DFT results

Formula & System & Functional & Remark & Ground-state intrinsic atomic orbital charge q_IAO of Al [e] \\
\hline
all-amorphous Al2O3-on-SiO2 stack & Al atom (bonded to 3 O at 1.72 to 1.97 Å and 1 Al at 2.57 Å; 2.6 Å from the defect's centre; 0.7 Å into the amorphous Al2O3 from the interface) at an O vacancy with added H (charge -1; 1.4 Å into the amorphous Al2O3 from the interface) in a stack & HSE06 & one small model of the interface; includes a wider rearrangement of the stack & 0.88 \\
Al2O3/In0.5Ga0.5As(001) stack (As-terminated substrate) & Al atom (bonded to 2 O at 1.70 to 1.85 Å and 2 As at 2.43 to 2.52 Å; 2.1 Å from the defect's centre; 0.9 Å into the amorphous Al2O3 from the interface) at an O vacancy (charge 0; 1.0 Å into the amorphous Al2O3 from the interface) in a stack & HSE06 & one small model of the interface; the alloy is an ordered stand-in; includes a wider rearrangement of the stack & 0.93 \\